First-principles data

Compound  Space group  Case  Method  Remark  Result
orthorhombic SnSCNF  Pnma  -  HSE06  -  calculated smallest direct band-gap energy Eg,dir 3.84 eV; calculated band gap including spin-orbit coupling 3.53 eV
olivine ScLiGeO4  -  (010) surface  r²SCAN+rVV10  about 0.7 eV less on a face of like energy  electron affinity Eea calculated with a semilocal XC functional 2.52 eV; ionisation energy I at the semilocal level 7.27 eV
Hg2CdSe3  Cc  -  r²SCAN+rVV10  -  formation energy from the elements -0.39 eV/atom
tetragonal SnIn6Pt2Ce  I4/mmm  (118) surface  RPBE  -  γ_surf 0.65 J m⁻²
monoclinic CaNiS2O8  C2/m  (11-2) surface  r²SCAN+U  -  γ_surf 0.52 J m⁻²
triclinic Zr7N8  P-1  (120) surface  r²SCAN  -  γ_surf 1.46 J m⁻²
tetragonal ordered Mg0.2Cd0.8Se  I-4  F interstitial defect  the study of a defect (r²SCAN+rVV10, against HSE06's band edges)  -  mid-gap defect formation energy in the most favourable chemical-potential limit 1.55 eV; interstitial formation energy at mid-gap (elemental reference) -2.82 eV
monoclinic CoZrScSi2  C2/m  -  r²SCAN  -  formation energy from the elements -0.86 eV/atom
tetragonal WSiO5  P4/n  -  HSE06  -  calculated band gap Eg 4.59 eV
hexagonal Ga2Mo2C  P6_3/mmc  -  r²SCAN  -  net magnetization 0.00 μB/atom
AgGeAsSe  R3m  -  r²SCAN+rVV10  -  mean atomic volume 24.4 Å³ per atom
CaZn2As2  P-3m1  -  r²SCAN  -  bulk elastic modulus 65 GPa
ScTi5N4  C2/m  -  RPBE  -  DFT (RPBE) adsorption energy for O* -2.968 eV
monoclinic Cu2GeO3  Cc  -  DD-r²SCANH with spin-orbit coupling  -  calculated band gap Eg 1.75 eV
CaMgO2  R-3m  -  HSE06  -  calculated smallest direct band-gap energy Eg,dir 6.12 eV
realgar (As4S4)  P2_1/c  Sn incorporated on the As sublattice  the study of a defect (r²SCAN+rVV10, against HSE06's band edges)  -  mid-gap defect formation energy in the most favourable chemical-potential limit 1.06 eV